1. InVO4 (F-43m): MS-PBEl formation energy -1.9 eV/atom
2. Ag2BaGeCl6 (R3): r2SCAN+rVV10+SOC volume 27 Å³/atom
3. Zr3S2Se4 (P-3m1, trigonal): rVV10 (remark: without LO-TO splitting) highest zone-center phonon frequency 306 cm-1
4. Sn3WS2Se3 (P3m1, trigonal): rVV10 volume 25 Å³/atom
5. Ca2Pt2Sn (Immm, orthorhombic): r2SCAN density of states within about 0.2 eV of the Fermi level 0.478 states/eV per atom, Drude plasma energy (mean over directions) 4.562 eV, resistivity times mean free path, ρλ (mean over directions) 16.83 10⁻¹⁶ Ω m²
6. Sr4CuAu (P4/mmm, tetragonal): PBEsol resistivity times mean free path, ρλ (in the basal plane) 19.79 10⁻¹⁶ Ω m², Poisson's ratio (Hill average) 0.398
7. barium silicide (BaSi2) (P6/mmm, hexagonal), +1% [11-20] uniaxial strain: r2SCAN density of states within about 0.2 eV of the Fermi level 0.579 states/eV per atom, mean Fermi velocity 5.879 10⁵ m/s, energy relative to the unstrained cell -0.013 meV/atom, uniaxial stress, positive in tension 0.089 GPa
8. Pb2Zn2S3Se (R3m): HLE16 mean electron effective mass 1.26 m_e